First-principles data

formula & space group & system & functional & theoretical energy gap [eV] \\
\hline
NiBiF$_{5}$ & C2/c & all spins aligned parallel & HSE06 & 5.1 \\
GaO & P41212 & - & DSH & 5.9 \\